First-principles data

r²SCAN with HSE06 band edges predicts that Se on O's site in alpha-quartz GeO2 (P3121) (in the growth that favours it most, with chemical potentials relative to the elements of -0.47 eV for Se and -2.64 eV for O) (remark: not checked against measurements) has a formation energy at the VBM for charge state +2 of -2.40 eV, a formation energy at the VBM for charge state +1 of -0.99 eV, a formation energy at the VBM for charge state 0 of 1.18 eV and a formation energy with the Fermi level at midgap of 1.18 eV.